DFT results

| Crystal | Symmetry | Functional | Remark | Energy of formation [eV per atom] |
|---|---|---|---|---|
| CaLa2HfO6 | P21/c | MACE-MPA-0 (machine-learned potential) | - | -3.59 |
| Li8PbO6 | R-3, No. 148 | PBEsol | - | -1.77 |
| Sn2C3 | R-3m | rev-vdW-DF2 | doubtful: it includes the strain energy of another functional's geometry | 1.05 |
| Cs2KNiF5 | P4/mbm | PBE+U | - | -2.56 |